Relaxed structures from a DFT study of these cases:
- an N vacancy with added H near the interface of SiO2 on the polar faces of GaN
- an N vacancy near the interface of SiO2 on the polar faces of GaN

They can include metastable forms and reference structures, such as a clean host or a free molecule. Learned potentials proposed many of the starting structures, and made any amorphous part.

A periodic cell (Ga79H7N74O73Si33, charge +1, net moment 1 μB), relaxed in r2SCAN:
266
Lattice="11.4786 0 0 -0.4415 11.4701 0 0.483 -0.349 25.1699" pbc="T T T"
N 2.326 8.857 0.431
N 8.48 7.207 0.509
N 4.614 11.121 0.602
N 9.404 4.19 0.702
N 6.271 4.888 0.748
N 3.25 5.742 0.714
N 0.144 6.491 0.711
N 5.43 8.016 0.686
N 1.91 0.47 0.843
N 1.035 3.474 0.841
N 10.73 9.575 0.819
N 7.741 10.364 0.848
N 10.333 1.195 0.899
N 7.214 1.934 0.9
N 4.137 2.729 0.965
Ga 10.277 7.747 1.232
Ga 4.094 9.355 1.209
Ga 3.739 0.89 1.34
Ga 11.15 4.748 1.342
Ga 8.036 5.439 1.256
Ga 1.909 7.072 1.25
Ga 7.217 8.558 1.313
Ga 1.052 10.098 1.304
Ga 6.776 0.121 1.38
Ga 8.997 2.435 1.424
Ga 2.79 4.004 1.421
Ga 5.023 6.209 1.37
Ga 0.582 1.708 1.486
Ga 5.902 3.197 1.528
Ga 9.474 10.899 1.488
N 1.934 7.053 3.241
N 10.276 7.789 3.23
N 4.116 9.32 3.219
N 6.769 0.127 3.347
N 3.697 0.895 3.328
N 11.18 4.732 3.31
N 8.085 5.501 3.262
N 5.018 6.255 3.324
N 7.207 8.543 3.277
N 1.043 10.076 3.273
N 0.598 1.679 3.411
N 8.968 2.442 3.385
N 5.891 3.202 3.449
N 2.797 3.984 3.358
N 9.434 10.856 3.418
Ga 9.41 4.24 3.925
Ga 3.244 5.772 3.943
Ga 0.153 6.54 3.868
Ga 8.534 7.276 3.901
Ga 5.433 8.052 3.921
Ga 2.371 8.824 3.918
Ga 10.764 9.555 3.932
Ga 1.929 0.382 3.953
Ga 10.304 1.179 4.02
Ga 7.207 1.903 4.006
Ga 4.103 2.68 3.993
Ga 1.035 3.471 3.966
Ga 6.346 5.001 3.986
Ga 7.653 10.322 3.963
Ga 4.559 11.082 3.952
N 0.167 6.547 5.846
N 1.903 0.384 5.914
N 7.185 1.913 5.948
N 4.096 2.686 5.946
N 1.042 3.451 5.899
N 9.434 4.24 5.899
N 3.27 5.756 5.902
N 8.541 7.296 5.884
N 5.445 8.035 5.906
N 2.372 8.835 5.888
N 10.762 9.575 5.892
N 7.648 10.319 5.928
N 4.556 11.084 5.924
N 10.289 1.179 5.979
N 6.37 4.997 5.978
Ga 11.224 4.748 6.436
Ga 8.941 2.465 6.539
Ga 8.15 5.524 6.509
Ga 1.949 7.045 6.488
Ga 10.31 7.809 6.507
Ga 9.424 10.831 6.543
Ga 6.762 0.12 6.559
Ga 3.659 0.885 6.55
Ga 0.605 1.676 6.555
Ga 5.865 3.199 6.566
Ga 2.782 3.986 6.553
Ga 5.022 6.259 6.596
Ga 7.201 8.544 6.559
Ga 4.131 9.305 6.572
Ga 1.032 10.084 6.565
N 11.38 4.778 8.374
N 1.979 7.059 8.422
N 6.748 0.089 8.522
N 3.614 0.859 8.508
N 0.584 1.673 8.518
N 8.837 2.53 8.471
N 5.769 3.15 8.509
N 2.741 3.997 8.5
N 10.29 7.82 8.467
N 7.213 8.497 8.533
N 1.011 10.08 8.549
N 9.421 10.846 8.498
N 5.022 6.227 8.576
N 4.145 9.284 8.552
H 10.444 4.551 8.691
Ga 10.227 1.242 9.018
Ga 0.218 6.593 8.988
Ga 7.097 1.884 9.144
Ga 4 2.668 9.09
Ga 2.348 8.803 9.149
Ga 4.524 11.1 9.134
Ga 1.875 0.381 9.232
Ga 1.03 3.426 9.202
Ga 8.55 4.338 9.209
Ga 3.21 5.758 9.198
Ga 8.57 7.288 9.186
Ga 5.466 7.996 9.238
Ga 10.74 9.577 9.211
Ga 7.675 10.319 9.166
Ga 6.111 4.86 9.395
N 0.182 6.523 10.842
N 10.179 1.195 10.888
N 3.93 2.736 10.976
N 9.239 4.235 11.029
N 7.067 1.939 11.091
N 3.175 5.756 11.123
N 2.341 8.79 11.098
N 7.709 10.351 11.109
N 4.495 11.135 11.116
N 0.84 3.431 11.201
N 8.463 7.24 11.151
N 1.877 0.398 11.283
N 5.45 8.032 11.251
N 10.751 9.481 11.252
N 6.107 4.923 11.393
Ga 11.022 4.842 11.53
Ga 4.094 9.328 11.51
Ga 6.762 0.137 11.707
Ga 0.382 1.567 11.719
Ga 8.866 2.415 11.657
Ga 10.311 7.585 11.675
Ga 9.5 10.911 11.679
Ga 3.695 1.019 11.758
Ga 5.655 3.072 11.812
Ga 2.663 3.988 11.819
Ga 7.925 5.454 11.842
Ga 1.842 6.994 11.797
Ga 7.233 8.611 11.888
Ga 1.061 10.028 11.928
Ga 4.834 6.27 12.034
O 10.564 6.039 13.011
O 10.938 0.355 13.171
O 4.843 2.011 13.241
H 2.669 3.918 13.342
H 1.61 6.944 13.303
O 8.911 2.012 13.423
O 6.177 11.266 13.44
O 8.15 5.294 13.61
O 7.419 8.919 13.676
O 1.461 9.794 13.667
O 4.761 6.42 13.842
Si 9.797 0.947 14.25
Si 9.593 5.577 14.252
Si 7.067 10.336 14.405
O 8.486 11.123 14.719
Si 4.945 2.415 14.846
O 6.035 3.639 14.872
O 10.165 4.248 14.935
O 3.561 10.632 14.949
O 3.081 8.073 14.955
Si 2.364 9.521 14.963
Si 3.882 6.687 15.176
O 2.795 5.473 15.347
O 9.621 6.825 15.278
O 3.498 2.899 15.364
O 10.553 1.685 15.466
O 0.977 3.478 15.704
O 6.103 10.22 15.714
O 5.446 1.188 15.755
Si 10.884 3.206 15.94
Si 2.481 4.009 15.966
O 7.346 5.867 16.033
Si 4.741 11.067 15.984
Si 6.757 4.336 16.159
O 1.517 9.654 16.315
Si 8.51 6.955 16.441
O 4.745 6.808 16.578
O 8.187 8.535 16.648
O 7.891 3.32 16.69
O 10.485 9.899 16.858
O 5.6 4.458 17.294
O 10.332 3.369 17.467
O 2.617 4.098 17.548
Si 0.475 9.627 17.523
Si 9.009 9.665 17.493
O 4.223 10.8 17.489
O 8.083 10.979 17.675
Si 5.25 5.941 17.88
O 9.103 6.479 17.867
Si 8.8 3.217 18.041
O 0.524 8.185 18.285
O 0.88 10.815 18.564
O 6.588 6.438 18.696
O 8.558 1.829 18.809
Si 2.729 4.866 18.948
Si 4.858 -0.163 19.018
Si 7.989 0.329 18.986
O 4.053 5.808 18.95
O 9.37 9.214 19.015
O 6.398 0.3 19.139
O 8.336 4.37 19.089
Si 8.123 5.979 19.065
O 1.441 5.813 19.199
O 3.959 1.168 19.269
Si 0.985 7.318 19.581
O 2.871 3.663 19.997
O 4.016 10.064 20.004
Si 1.177 -0.133 20.099
O 2.268 8.053 20.23
O 1.635 1.402 20.332
Si 3.114 2.102 20.304
O 8.129 11.095 20.333
Si 9.411 10.119 20.37
O 8.594 6.626 20.459
O 10.677 11.109 20.527
O 11.225 7.172 20.638
Si 2.868 9.38 20.935
O 1.67 10.458 21.077
Si 9.764 7.379 21.29
O 9.442 8.958 21.482
O 3.983 2.191 21.663
O 5.375 0.038 22.324
O 3.267 8.929 22.455
Si 4.858 1.476 22.797
O 9.68 6.757 22.814
O 5.751 8.959 23.407
O 4.948 4.469 23.5
O 11.089 4.588 23.541
O 1.146 7.647 23.503
O 6.073 2.235 23.572
O 9.795 2.226 23.62
O 8.391 4.423 23.639
O 2.352 5.034 23.562
O 1.143 1.189 23.727
O 6.992 6.556 23.652
O 7.812 -0.246 23.806
O 4.295 6.91 23.796
O 8.333 8.629 23.847
Si 2.316 8.7 23.766
O 9.936 10.644 23.825
Ga 5.625 10.7 23.767
O 3.726 1.032 23.946
Ga 0.789 5.899 23.911
Si 8.548 7.042 23.934
O 1.666 10.197 23.875
Si 9.817 3.766 24.041
Ga 6.63 4.002 23.957
Ga 10.877 0.888 24.087
Si 3.803 5.38 24.082
Si 5.756 7.556 24.08
Si 2.337 0.278 24.248
Si 8.467 10.166 24.242
H 7.661 1.555 25.043
H 1.529 3.07 24.986
H 11.156 9.354 24.973
H 4.711 2.401 25.119

A periodic cell (Ga79H7N74O73Si33), relaxed in r2SCAN:
266
Lattice="11.4786 0 0 -0.4415 11.4701 0 0.483 -0.349 25.1699" pbc="T T T"
N 2.325 8.869 0.434
N 8.479 7.229 0.508
N 4.611 11.14 0.609
N 9.401 4.208 0.698
N 6.27 4.905 0.746
N 3.247 5.754 0.726
N 0.143 6.503 0.715
N 5.426 8.03 0.691
N 1.911 0.491 0.845
N 10.732 9.596 0.813
N 7.737 10.386 0.84
N 10.331 1.218 0.904
N 7.212 1.957 0.906
N 1.032 3.494 0.851
N 4.137 2.749 0.978
Ga 10.281 7.765 1.238
Ga 4.092 9.371 1.221
Ga 8.034 5.458 1.267
Ga 1.905 7.084 1.269
Ga 7.213 8.578 1.316
Ga 1.053 10.116 1.31
Ga 6.775 0.144 1.389
Ga 3.739 0.91 1.359
Ga 8.994 2.461 1.442
Ga 2.784 4.019 1.447
Ga 11.142 4.763 1.363
Ga 5.023 6.221 1.386
Ga 0.582 1.73 1.499
Ga 5.902 3.222 1.547
Ga 9.473 10.917 1.487
N 10.288 7.806 3.22
N 4.111 9.337 3.222
N 6.765 0.151 3.347
N 3.699 0.916 3.338
N 11.165 4.745 3.32
N 8.083 5.527 3.252
N 5.02 6.266 3.332
N 1.929 7.063 3.253
N 7.2 8.569 3.263
N 1.048 10.095 3.272
N 0.599 1.702 3.42
N 8.965 2.469 3.396
N 2.785 3.999 3.379
N 9.435 10.874 3.41
N 5.89 3.231 3.463
Ga 0.145 6.544 3.894
Ga 8.536 7.302 3.898
Ga 5.433 8.066 3.924
Ga 2.368 8.836 3.929
Ga 10.765 9.571 3.929
Ga 1.929 0.401 3.964
Ga 10.302 1.198 4.024
Ga 7.205 1.927 4.021
Ga 4.104 2.704 4.014
Ga 1.016 3.497 4.002
Ga 9.389 4.276 3.972
Ga 6.366 5.03 4.031
Ga 3.247 5.787 3.963
Ga 7.651 10.343 3.961
Ga 4.56 11.098 3.963
N 8.556 7.365 5.827
N 1.909 0.4 5.918
N 1.014 3.477 5.937
N 9.386 4.281 5.923
N 3.271 5.766 5.916
N 0.159 6.533 5.868
N 5.441 8.047 5.9
N 2.369 8.837 5.894
N 10.778 9.599 5.878
N 7.645 10.354 5.914
N 4.558 11.095 5.929
N 10.293 1.192 5.972
N 7.18 1.934 5.958
N 4.096 2.708 5.963
N 6.399 5.032 6.002
Ga 8.943 2.487 6.532
Ga 11.161 4.745 6.529
Ga 1.937 7.042 6.502
Ga 10.318 7.831 6.497
Ga 7.205 8.572 6.535
Ga 9.427 10.839 6.529
Ga 6.765 0.144 6.571
Ga 3.665 0.901 6.556
Ga 0.603 1.685 6.567
Ga 5.876 3.241 6.581
Ga 2.766 4 6.57
Ga 5.035 6.263 6.604
Ga 4.132 9.309 6.575
Ga 1.038 10.097 6.57
Ga 8.174 5.646 6.699
N 1.95 7.026 8.432
N 10.325 7.827 8.448
N 6.763 0.116 8.529
N 3.621 0.853 8.509
N 0.595 1.661 8.529
N 8.893 2.459 8.465
N 5.76 3.145 8.52
N 2.701 3.994 8.518
N 11.118 4.707 8.482
N 7.206 8.532 8.5
N 1.024 10.079 8.547
N 9.434 10.811 8.48
N 5.032 6.213 8.586
N 4.142 9.276 8.552
Ga 10.254 1.167 9.011
Ga 0.168 6.518 8.985
Ga 8.546 7.168 8.963
Ga 7.135 1.928 9.147
Ga 3.987 2.662 9.086
Ga 2.339 8.78 9.142
Ga 7.681 10.309 9.148
Ga 4.543 11.099 9.123
Ga 1.888 0.372 9.231
Ga 0.959 3.448 9.204
Ga 9.365 4.187 9.163
Ga 3.206 5.754 9.202
Ga 5.487 7.989 9.218
Ga 10.75 9.546 9.193
H 7.656 4.724 9.34
Ga 6.067 4.816 9.439
N 10.207 1.162 10.889
N 0.213 6.497 10.851
N 3.955 2.711 10.976
N 8.469 7.181 11.035
N 7.097 1.93 11.097
N 9.354 4.181 11.095
N 3.199 5.741 11.126
N 2.359 8.774 11.093
N 7.729 10.328 11.093
N 4.517 11.118 11.107
N 0.881 3.406 11.23
N 5.468 8.009 11.236
N 10.763 9.455 11.234
N 1.894 0.37 11.286
N 6.115 4.891 11.418
Ga 4.118 9.308 11.482
Ga 11.098 4.831 11.621
Ga 10.295 7.556 11.592
Ga 6.788 0.116 11.686
Ga 3.711 0.992 11.745
Ga 0.406 1.545 11.716
Ga 8.896 2.384 11.674
Ga 9.517 10.878 11.668
Ga 5.676 3.045 11.822
Ga 2.7 3.968 11.815
Ga 7.968 5.407 11.761
Ga 1.863 6.982 11.793
Ga 7.274 8.56 11.827
Ga 1.068 9.997 11.918
Ga 4.86 6.253 12.037
O 10.601 6.054 13.04
O 10.942 0.31 13.18
O 4.846 1.98 13.246
H 2.731 3.922 13.341
H 1.661 6.922 13.303
O 8.906 1.958 13.435
O 6.2 11.253 13.426
O 8.159 5.317 13.556
O 7.437 8.893 13.629
O 1.457 9.758 13.663
O 4.758 6.433 13.848
Si 9.587 5.575 14.232
Si 9.802 0.898 14.252
Si 7.077 10.297 14.373
O 8.491 11.078 14.737
Si 4.941 2.381 14.844
O 6.024 3.613 14.878
O 10.135 4.231 14.925
O 3.554 10.609 14.946
O 3.062 8.051 15.006
Si 2.353 9.501 14.963
Si 3.88 6.671 15.181
O 2.807 5.445 15.35
O 9.611 6.803 15.287
O 3.493 2.861 15.374
O 10.553 1.66 15.465
O 0.964 3.471 15.681
O 6.1 10.173 15.68
O 5.452 1.156 15.754
Si 10.87 3.19 15.918
Si 2.475 3.982 15.954
O 7.337 5.837 16.03
Si 4.75 11.032 15.966
Si 6.747 4.308 16.161
O 1.497 9.664 16.309
Si 8.497 6.93 16.438
O 4.746 6.783 16.587
O 7.882 3.293 16.695
O 8.167 8.509 16.651
O 10.462 9.887 16.855
O 5.596 4.429 17.302
O 10.327 3.352 17.453
O 2.598 4.071 17.54
Si 0.457 9.623 17.514
Si 8.985 9.647 17.485
O 4.241 10.768 17.48
O 8.051 10.957 17.673
Si 5.243 5.912 17.884
O 9.09 6.459 17.868
Si 8.801 3.196 18.036
O 0.513 8.182 18.282
O 0.859 10.812 18.555
O 6.579 6.406 18.707
O 8.561 1.807 18.808
Si 2.71 4.844 18.936
O 4.041 5.776 18.949
Si 4.846 -0.175 19.005
Si 7.972 0.315 18.984
O 9.351 9.201 19.008
O 6.381 0.303 19.145
O 8.341 4.347 19.091
Si 8.118 5.956 19.069
O 3.937 1.154 19.24
O 1.426 5.801 19.179
Si 0.977 7.307 19.571
O 2.839 3.643 19.989
O 3.995 10.063 20
Si 1.159 -0.151 20.095
O 2.271 8.03 20.215
O 1.633 1.376 20.344
Si 3.107 2.085 20.293
O 8.107 11.075 20.33
Si 9.395 10.107 20.361
O 8.593 6.608 20.459
O 10.654 11.108 20.51
O 11.221 7.159 20.632
Si 2.854 9.361 20.93
O 1.635 10.416 21.064
Si 9.761 7.368 21.29
O 9.442 8.949 21.472
O 4 2.185 21.634
O 5.353 0.035 22.342
O 3.257 8.914 22.445
Si 4.857 1.488 22.796
O 9.673 6.764 22.816
O 5.74 8.971 23.416
O 4.938 4.47 23.514
O 11.083 4.61 23.536
O 1.137 7.666 23.511
O 6.081 2.246 23.554
O 9.801 2.246 23.611
O 8.385 4.43 23.632
O 2.349 5.051 23.567
O 1.14 1.198 23.725
O 6.991 6.575 23.654
O 7.806 -0.232 23.794
O 4.296 6.915 23.801
Si 2.317 8.711 23.772
O 8.335 8.65 23.835
Ga 5.619 10.712 23.787
O 9.931 10.668 23.818
O 3.716 1.082 23.946
Ga 0.786 5.913 23.926
Si 8.546 7.064 23.939
O 1.697 10.221 23.868
Si 9.814 3.785 24.043
Ga 6.627 4.011 23.967
Ga 10.875 0.91 24.099
Si 3.799 5.388 24.098
Si 5.752 7.568 24.091
Si 8.464 10.187 24.239
Si 2.341 0.303 24.255
H 7.66 1.582 25.049
H 1.529 3.095 24.997
H 11.159 9.372 24.967
H 4.699 2.424 25.132

A periodic cell (Ga79H7N74O73Si33, charge -1, net moment 1 μB), relaxed in r2SCAN:
266
Lattice="11.4786 0 0 -0.4415 11.4701 0 0.483 -0.349 25.1699" pbc="T T T"
N 2.338 8.861 0.428
N 8.493 7.215 0.505
N 4.631 11.131 0.602
N 9.422 4.191 0.681
N 6.289 4.895 0.733
N 3.266 5.747 0.714
N 0.155 6.495 0.707
N 5.447 8.027 0.688
N 1.93 0.474 0.844
N 1.06 3.478 0.828
N 10.747 9.575 0.817
N 7.756 10.371 0.84
N 10.355 1.194 0.886
N 7.229 1.938 0.883
N 4.161 2.736 0.963
Ga 4.109 9.364 1.221
Ga 11.17 4.748 1.342
Ga 8.056 5.442 1.264
Ga 1.92 7.074 1.263
Ga 10.29 7.747 1.256
Ga 7.237 8.562 1.335
Ga 1.065 10.102 1.32
Ga 6.795 0.129 1.393
Ga 3.76 0.901 1.357
Ga 9.014 2.435 1.415
Ga 2.811 4.007 1.434
Ga 5.044 6.214 1.38
Ga 0.602 1.717 1.49
Ga 5.927 3.208 1.535
Ga 9.493 10.899 1.492
N 8.115 5.5 3.24
N 1.948 7.062 3.238
N 10.29 7.786 3.239
N 4.136 9.333 3.216
N 6.798 0.133 3.347
N 3.727 0.91 3.33
N 11.21 4.735 3.286
N 5.048 6.264 3.32
N 7.238 8.543 3.284
N 1.062 10.083 3.276
N 0.628 1.689 3.402
N 8.995 2.43 3.354
N 5.927 3.217 3.444
N 2.824 3.991 3.36
N 9.461 10.851 3.408
Ga 9.439 4.232 3.922
Ga 3.27 5.787 3.946
Ga 0.166 6.536 3.891
Ga 5.46 8.063 3.931
Ga 2.392 8.831 3.929
Ga 1.957 0.392 3.963
Ga 10.335 1.176 4.016
Ga 7.241 1.917 4.017
Ga 4.145 2.699 4.01
Ga 1.055 3.484 3.983
Ga 6.393 5.018 4.021
Ga 8.552 7.253 3.956
Ga 10.781 9.548 3.956
Ga 7.682 10.325 3.982
Ga 4.589 11.094 3.966
N 9.487 4.188 5.826
N 1.947 0.395 5.907
N 10.347 1.152 5.949
N 1.078 3.464 5.904
N 3.29 5.788 5.885
N 0.175 6.544 5.854
N 8.549 7.249 5.915
N 5.472 8.066 5.898
N 2.397 8.847 5.883
N 10.787 9.561 5.907
N 7.683 10.328 5.934
N 4.593 11.106 5.922
N 7.228 1.934 5.95
N 4.159 2.717 5.955
N 6.418 5.033 5.974
Ga 9.012 2.436 6.532
Ga 2.82 4.014 6.542
Ga 11.224 4.738 6.486
Ga 1.951 7.058 6.495
Ga 10.297 7.792 6.54
Ga 6.803 0.147 6.574
Ga 3.701 0.918 6.553
Ga 0.642 1.683 6.564
Ga 5.937 3.26 6.587
Ga 5.054 6.282 6.581
Ga 7.242 8.539 6.572
Ga 4.157 9.327 6.576
Ga 1.058 10.097 6.574
Ga 9.462 10.833 6.57
Ga 8.245 5.427 6.729
N 11.215 4.748 8.415
N 1.926 7.093 8.419
N 6.792 0.187 8.522
N 3.678 0.942 8.493
N 0.65 1.695 8.504
N 8.983 2.443 8.46
N 5.916 3.317 8.547
N 2.782 4.044 8.468
N 4.959 6.325 8.537
N 10.233 7.807 8.499
N 7.205 8.598 8.539
N 4.152 9.348 8.543
N 1.038 10.117 8.538
N 9.466 10.848 8.517
Ga 9.357 4.318 8.909
Ga 0.162 6.549 8.99
Ga 10.342 1.208 9.103
Ga 4.088 2.757 9.071
Ga 1.026 3.498 9.142
Ga 2.357 8.834 9.147
Ga 4.573 11.17 9.119
Ga 1.932 0.429 9.244
Ga 7.221 1.994 9.158
Ga 3.188 5.817 9.168
Ga 5.469 8.062 9.232
Ga 10.77 9.572 9.217
Ga 7.696 10.397 9.182
Ga 8.501 7.407 9.31
Ga 6.085 5.043 9.43
H 7.406 6.046 9.412
N 4.007 2.792 10.95
N 9.318 4.272 10.924
N 0.225 6.588 10.855
N 10.333 1.222 10.99
N 7.147 1.984 11.104
N 0.954 3.566 11.083
N 3.244 5.829 11.087
N 2.394 8.84 11.094
N 7.738 10.396 11.118
N 4.552 11.194 11.076
N 10.805 9.52 11.21
N 1.949 0.434 11.259
N 8.537 7.329 11.267
N 5.497 8.082 11.262
N 6.159 4.963 11.4
Ga 11.093 4.88 11.51
Ga 4.147 9.397 11.489
Ga 6.807 0.186 11.72
Ga 3.737 1.067 11.72
Ga 8.973 2.447 11.663
Ga 10.384 7.655 11.699
Ga 9.537 10.924 11.724
Ga 5.721 3.11 11.789
Ga 2.724 4.059 11.76
Ga 8.012 5.47 11.758
Ga 1.897 7.042 11.776
Ga 0.543 1.765 11.886
Ga 7.272 8.676 11.943
Ga 1.088 10.086 11.892
Ga 4.88 6.32 12.033
O 10.65 5.986 13.048
O 4.858 2.01 13.211
H 2.779 4.019 13.286
H 1.702 6.935 13.285
O 10.561 -0.139 13.41
O 8.853 1.928 13.413
O 6.025 11.159 13.406
O 8.201 5.222 13.538
O 1.37 9.681 13.636
O 7.418 8.957 13.744
O 4.717 6.444 13.852
Si 9.616 5.525 14.226
Si 9.621 0.822 14.32
Si 6.909 10.325 14.465
Si 4.91 2.385 14.812
O 6.01 3.598 14.876
O 8.561 -0.204 15.022
O 10.118 4.215 14.999
O 3.04 8.075 15.042
Si 2.249 9.486 14.95
O 3.373 10.67 14.964
Si 3.834 6.674 15.185
O 3.464 2.882 15.327
O 9.579 6.789 15.251
O 2.747 5.454 15.363
O 10.492 1.611 15.452
O 5.372 1.148 15.737
O 0.938 3.421 15.731
O 5.867 10.098 15.704
Si 10.842 3.117 15.929
Si 2.44 3.972 15.946
O 7.31 5.807 16.011
Si 4.584 11.045 15.977
Si 6.731 4.278 16.16
O 1.375 9.615 16.291
Si 8.47 6.9 16.408
O 4.705 6.751 16.597
O 8.108 8.469 16.65
O 7.856 3.26 16.703
O 10.366 9.901 16.892
O 5.581 4.4 17.305
O 10.303 3.26 17.478
O 2.616 4.041 17.535
Si 0.37 9.622 17.518
Si 8.889 9.618 17.499
O 4.093 10.812 17.5
O 7.922 10.893 17.723
O 9.066 6.423 17.84
Si 5.219 5.879 17.884
Si 8.772 3.144 18.044
O 0.438 8.191 18.304
O 0.807 10.814 18.549
O 6.561 6.374 18.703
O 8.494 1.766 18.83
Si 2.681 4.824 18.926
Si 4.755 -0.156 19.018
Si 7.885 0.283 19.018
O 4.029 5.734 18.968
Si 8.104 5.923 19.049
O 9.259 9.159 19.02
O 8.328 4.315 19.09
O 1.4 5.798 19.124
O 6.294 0.299 19.174
O 3.865 1.181 19.26
Si 0.942 7.289 19.556
O 2.744 3.639 20.009
O 3.913 10.079 20.011
Si 1.091 -0.175 20.097
O 2.244 7.999 20.202
Si 3.034 2.087 20.324
O 1.577 1.344 20.39
O 8.582 6.576 20.443
Si 9.325 10.077 20.362
O 8.028 11.037 20.362
O 10.576 11.094 20.483
O 11.206 7.119 20.636
Si 2.792 9.339 20.926
O 1.539 10.356 21.062
Si 9.741 7.338 21.281
O 9.424 8.919 21.471
O 3.953 2.183 21.652
O 5.362 0.037 22.329
O 3.237 8.902 22.431
Si 4.851 1.483 22.786
O 9.663 6.741 22.81
O 5.742 8.968 23.405
O 6.077 2.247 23.533
O 4.953 4.478 23.494
O 11.095 4.601 23.518
O 1.135 7.66 23.51
O 9.829 2.23 23.594
O 8.396 4.403 23.614
O 2.363 5.054 23.558
O 1.16 1.183 23.715
O 6.998 6.566 23.653
O 7.82 -0.246 23.788
O 4.306 6.918 23.798
O 8.339 8.639 23.835
Si 2.319 8.699 23.774
O 9.942 10.649 23.804
Ga 5.629 10.711 23.778
O 3.732 1.058 23.949
Ga 0.793 5.906 23.922
Si 8.552 7.054 23.943
O 1.7 10.209 23.865
Si 9.83 3.769 24.029
Ga 6.636 4.007 23.958
Ga 10.895 0.888 24.088
Si 3.814 5.389 24.09
Si 5.765 7.568 24.089
Si 8.477 10.174 24.24
Si 2.354 0.286 24.258
H 7.669 1.555 25.028
H 1.56 3.073 24.975
H 11.176 9.341 24.97
H 4.728 2.407 25.118
